Computed values

adsorbate-free W(110) against non-crystalline Si₃N₄ with 4.3 NH₂ and 4.3 NH per square nanometre, initial uptake of SiH2I2 after the inhibitor (dimethylamino)trimethylsilane (100 Pa; a full layer wherever it stays), precursor at 10 Pa | transition-state theory on rev-vdW-DF2//r²SCAN+rVV10 (no better than guessing on published processes) (remark: this method missed its lab check on sticking probabilities; first steps on ideal surfaces, not a film's selectivity; one patch of a glass that a learned potential made; the limits are for a further step that takes 1 s or no time; the slab has a lower form; this approach missed its lab check on selectivity; uptake on W(110) is rough) | lower bound on log10 of the ratio of uptake rates, W(110) to Si₃N₄, at 250 °C: -7.0 | lower bound on log10 of the ratio of uptake rates, W(110) to Si₃N₄, at 400 °C: -5.2 | lower bound on log10 of the ratio of uptake rates, W(110) to Si₃N₄, at 550 °C: -4.0 | upper limit of log10(R_W(110)/R_Si₃N₄) for uptake at 250 °C: -5.7 | upper limit of log10(R_W(110)/R_Si₃N₄) for uptake at 400 °C: -4.1 | upper limit of log10(R_W(110)/R_Si₃N₄) for uptake at 550 °C: -3.0